Computed values

Task: estimate the rev-vdW-DF2 result for the band of the torsion of OH bonded to Si (one mode per cell) at the reacting site before the step Hf-O-H* + ZnEt2 → Hf-O-ZnEt* + C2H6 (earlier: HfCl4 binds at O-H and loses Cl as HCl, then H2O replaces the grafted group's Cl with OH, releasing HCl (three times)) on hydroxylated α-cristobalite SiO2(101) (single silanols, 4.9 OH/nm²) (1.6 nm² cell) (remark: such values missed their lab check in r2SCAN+rVV10).
Answer: vibrational frequency in the harmonic approximation 798 cm⁻¹

Task: estimate the r2SCAN+rVV10 result for the band of the Ga-O stretch of OH bonded to Ga and Hf (one mode per cell) at the reacting site after the step O-H* + HfCl4 → O-HfCl3* + HCl on a-InGaZnO4 surface at a coverage of 6.9 OH/nm² (1.2 nm² cell) (remark: such values missed their lab check in r2SCAN+rVV10; one small patch, and a learned potential made the glass; the product may have lower forms).
Answer: vibrational frequency in the harmonic approximation 508 cm⁻¹ and ω_harm (D in place of H) 487 cm⁻¹

Q: What does DFT (PBEsol) give for the band of the skeletal bend at Mo bonded to Cl and four O (mixed with the skeletal bend at Hf bonded to seven O; one mode per cell) at the reacting site after the step O-H* + MoO2Cl2 → O-MoO2Cl* + HCl on hydroxylated m-HfO2(-111) with 2.3 terminal and 2.3 bridging OH groups per nm² (1.3 nm² cell) (remark: such values missed their lab check in r2SCAN+rVV10; the product may have lower forms; less sure, as it couples to atoms that were held)?
A: The vibrational frequency in the harmonic approximation is 299 cm⁻¹.

Task: estimate the r2SCAN+rVV10 result for the band of the Si-H stretch of SiH bonded to three Si (4 modes per cell) at the reacting site after the step BCl3(g) → BCl2* + Cl* (at two bonded surface atoms (bare Si and bare Si)) on Si(110) covered with hydrogen except at the reacting site (1.3 nm² cell) (remark: the product may have lower forms).
Answer: intensity-weighted harmonic frequency ΣI_iω_i/ΣI_i 2178 cm⁻¹, Morse-corrected vibrational frequency 2100 cm⁻¹ and ω_harm (D in place of H) 1566 cm⁻¹

Task: estimate the RPBE at r2SCAN's lattice result for an oxygen–carbon defect pair (OP–CP) in zinc-blende indium(III) phosphide (charge 0, Cs symmetry, local vibrational mode: the 2nd highest of 6) (remark: the structure may be metastable in r2SCAN).
Answer: ω_harm (64-site cell, 1 k-point) 518 cm⁻¹

Task: estimate the DFT (PBEsol) result for the band of the antisymmetric deformation of CH3 bonded to N (mixed with the antisymmetric deformation of CH3 bonded to Si; 4 modes per cell) at the reacting site before the step O-H* + O-SiMe2(NMe2)* → (O)2SiMe2* + HNMe2 (earlier: SiMe2(NMe2)2 binds at O-H and loses NMe2 as HNMe2) on hydroxylated α-Al2O3(0001) (15.3 bridging OH/nm²) (1.4 nm² cell) (remark: such values missed their lab check in r2SCAN+rVV10).
Answer: intensity-weighted harmonic frequency ΣI_iω_i/ΣI_i 1426 cm⁻¹

Q: What does DFT (PBEsol) give for the band of the bend of SiH bonded to two Cl and N (mixed with the bend of NH bonded to two Si; the higher in wavenumber of 2 such; one mode per cell) at the reacting site after the step N-H* + SiHCl3 → N-SiHCl2* + HCl on β-Si3N4(0001) (NH2: 6.0 nm⁻², NH: 6.0 nm⁻²) (1.5 nm² cell) (remark: such values missed their lab check in r2SCAN+rVV10; the product may have lower forms)?
A: The vibrational frequency in the harmonic approximation is 804 cm⁻¹.

Task: estimate the HSE06 at r2SCAN's lattice result for a vacancy–aluminum defect pair (VLa–AlLa) in hexagonal lanthana (charge -3, C1 but nearly Cs symmetry, local vibrational mode: the highest of 4) (remark: its lab check passed, but had no case like this).
Answer: vibrational frequency in the harmonic approximation 695 cm⁻¹

Task: estimate the rev-vdW-DF2 result for the band of the C-C stretch of CH3 bonded to C (mixed with the N-C stretch of CH3 bonded to N; the 2nd highest in wavenumber of 3 such; 2 modes per cell) at the reacting site after the step Hf(NEtMe)4 → Hf(NEtMe)3* + NEtMe* on bare Ge(100), with buckled dimers (p(2×2)) (1.3 nm² cell) (remark: the product may have lower forms).
Answer: intensity-weighted harmonic frequency ΣI_iω_i/ΣI_i 1021 cm⁻¹

Q: What does RPBE at r2SCAN's lattice give for a hydrogen–vacancy defect pair (H_{i}–Va_{Se}) in zinc-blende ZnSe (charge -1, C2v symmetry, local vibrational mode: the highest of 3, an asymmetric Zn-H-Zn stretch) (remark: the cell may be too small; rough, as the stretch pulls hard on its neighbours)?
A: The ω_harm (64-site cell, 1 k-point) is 1498 cm⁻¹.

Q: What does PBEsol at r2SCAN's lattice give for a hydrogen–carbon defect pair (H_{i}–C_{N}) in wurtzite aluminum nitride (P63mc) (charge +1, Cs symmetry, local vibrational mode: the highest of 2, mainly a stretch of C-H)?
A: The vibrational frequency in the harmonic approximation is 2826 cm⁻¹.

Task: estimate the DFT (PBEsol) result for the band of the C-H stretch of CH3 bonded to N (the lower in wavenumber of 2 such; 2 modes per cell) at the reacting site before the step NMe2* + H* → HNMe2 (earlier: HNMe2 dissociates at a bond to H) on bare (110)-oriented Mo (1.1 nm² cell) (remark: such values missed their lab check in r2SCAN+rVV10).
Answer: intensity-weighted harmonic frequency ΣI_iω_i/ΣI_i 2753 cm⁻¹

Q: What does r2SCAN meta-GGA give for a nitrogen–aluminum defect pair (NO–AlSc) in bixbyite scandia (charge +4, C1 symmetry, local vibrational mode: the 5th highest of 6 found about its light atoms, mostly of atoms other than the defect's N and Al) (remark: its lab check passed, but had no case like this; may lie within the host's longitudinal optical band)?
A: The vibrational frequency in the harmonic approximation is 735 cm⁻¹.

Task: estimate the rev-vdW-DF2 result for the band of the in-plane vibration of H bonded to three Ru (the higher in wavenumber of 2 such; one mode per cell) at the reacting site after the step SiHMe3 → SiMe3* + H* on bare (0001)-oriented Ru (1.0 nm² cell) (remark: such values missed their lab check in r2SCAN+rVV10; the product may have lower forms).
Answer: vibrational frequency in the harmonic approximation 823 cm⁻¹